Calculated properties

We ran HSE06 on Ni2ZrSi(10-10) surface (space group P6_3/mmc) (10.2 Å film) and found that its WF is 3.5 eV.
We ran HSE06 on a neutral Mg-on-Rh antisite in Mg4RhPd2Au (space group R-3m) (32-atom cell) and found that its electronic DOS in a window of about ±0.4 eV centered on the Fermi energy is 0.321 states/eV per atom.
When La at the Ba position (La_Ba) (6-fold site) in Co5Ba5O14 (space group P-3m1) (1 in 5) is calculated with HSE06, the theoretical HOMO-LUMO gap is 0.000 eV, the M_tot per cell is 10 μB and the maximum site-projected spin moment is 3.023 μB.
When SrCa2Zn2Ga2 (space group R-3m) is calculated with PBEsol, the c33 is 33.21 GPa, the c44 is 27.69 GPa, the Hill-averaged Poisson ratio is 0.199, the polycrystalline longitudinal sound velocity is 4.082 km/s, the shear sound speed (polycrystalline) is 2.502 km/s and the ΘD (elastic) is 281.9 K.